First-principles data

Formula	System	Theory	Remark	Result
C-type yttrium oxide	strontium dopant on an yttrium site, on the 8a site with 6 O neighbours at a mean 2.28 Å, with the pure elements as reservoirs	rev-vdW-DF2 with HSE06 band edges	not checked against measurements	formation energy (E_F = E_g/2) 2.75 eV; stable charge state q at midgap E_F -1 e
hexagonal boron nitride	hydrogen dopant on a nitrogen site, with the pure elements as reservoirs	HSE06 hybrid DFT	not checked against measurements	formation energy (E_F = E_g/2) 6.76 eV; stable charge state q at midgap E_F 0.00 e; defect formation energy of the +2 charge state for E_F at the valence band edge 3.93 eV; defect formation energy of the 0 charge state for E_F at the valence band edge 6.76 eV; defect formation energy of the -1 charge state for E_F at the valence band edge 11.74 eV